Compound; Space group; Case; Method; Remark; Result
monoclinic TaNbO₅; Pm, no. 6; +1% [001] uniaxial strain; MACE-MPA-0 (machine-learned potential); doubtful; "energy relative to the unstrained structure 0.501 meV atom⁻¹; tension-positive uniaxial stress 1.165 GPa"
cubic KNbO₃; Pm3̄m, no. 221; -1.2% [111] uniaxial strain; DFT-LDA; -; "energy relative to the unstrained structure 1.454 meV atom⁻¹; tension-positive uniaxial stress -3.097 GPa"
tetragonal ordered Cd₀.₅Zn₀.₅S; P4̄m2, no. 115; +1% equibiaxial strain in (110), other strain components zero; RPBE; -; "energy relative to the unstrained structure 1.884 meV atom⁻¹; half-trace of the in-plane stress tensor (compression negative) 1.171 GPa"
HgZn5S4Se2; Cm; +0.5% biaxial strain in the (001) plane; Stillinger-Weber (force field); -; "energy relative to the unstrained structure 0.440 meV atom⁻¹; half-trace of the in-plane stress tensor (compression negative) 0.646 GPa"
SrNb2O6; P4/mmm; +0.75% biaxial strain in the (001) plane; PET-OMat-S (machine-learned potential); -; "energy relative to the unstrained structure 1.890 meV atom⁻¹; half-trace of the in-plane stress tensor (compression negative) 2.743 GPa"
trigonal ordered Ge₀.₇₅Si₀.₂₅; P3m1, no. 156; -1.2% [11̄00] uniaxial strain; Tersoff (force field); -; "energy relative to the unstrained structure 1.437 meV atom⁻¹; tension-positive uniaxial stress -1.747 GPa"
tetragonal Ba₂SrCaTi₄O₁₂; I4/mmm, no. 139; -1% isotropic strain within the (110) plane; PET-OMat-S (machine-learned potential); -; "energy relative to the unstrained structure 2.525 meV atom⁻¹; half-trace of the in-plane stress tensor (compression negative) -3.259 GPa"
monoclinic ordered Ge₁.₅Si₁.₅N₄; C2, no. 5; -1.6% isotropic strain within the (001) plane; SevenNet-0 (machine-learned potential); -; "energy relative to the unstrained structure 7.920 meV atom⁻¹; half-trace of the in-plane stress tensor (compression negative) -7.619 GPa"
2H-SnS₂; P3̄m1, no. 164; +1% [11̄00] uniaxial strain; PBEsol+D3; -; "energy relative to the unstrained structure 0.752 meV atom⁻¹; tension-positive uniaxial stress 1.178 GPa"
rhombohedral WS₂; -; +1% isotropic strain within the (101̄0) plane; SevenNet-l3i5+D3(BJ) (machine-learned potential); -; "energy relative to the unstrained structure 1.264 meV atom⁻¹; half-trace of the in-plane stress tensor (compression negative) 1.152 GPa"
CdZnSeTe; R3m; -2.4% biaxial strain in the (10-10) plane; MACE-MPA-0 (machine-learned potential); -; "energy relative to the unstrained structure 7.549 meV atom⁻¹; half-trace of the in-plane stress tensor (compression negative) -1.673 GPa"
monoclinic SnSi₂; C2/m, no. 12; +1% [001] uniaxial strain; GFN1-xTB (tight binding); -; "energy relative to the unstrained structure 0.582 meV atom⁻¹; tension-positive uniaxial stress 0.599 GPa"
trigonal ordered SnS₁.₅Se₀.₅; P3m1, no. 156; -1% isotropic strain within the (0001) plane; PBE+D3(BJ); -; "energy relative to the unstrained structure 2.263 meV atom⁻¹; half-trace of the in-plane stress tensor (compression negative) -1.460 GPa"
tetragonal LiLaTiO₄; P4/nmm, no. 129; -2.25% isotropic strain within the (001) plane; PET-OMAD-S (machine-learned potential); doubtful: it relaxed to a cell whose proportions differ from the given one's by over 8%; "energy relative to the unstrained structure 10.56 meV atom⁻¹; half-trace of the in-plane stress tensor (compression negative) -6.992 GPa"
corundum-type Ti₂O₃; -; +1% isotropic strain within the (0001) plane; DFT (PBEsol); -; "energy relative to the unstrained structure 1.810 meV atom⁻¹; half-trace of the in-plane stress tensor (compression negative) 3.424 GPa"
trigonal Se; P3₁21, no. 152; +3% equibiaxial strain in (0001), other strain components zero; PBE+D3(BJ); -; "energy relative to the unstrained structure 4.960 meV atom⁻¹; half-trace of the in-plane stress tensor (compression negative) 1.048 GPa"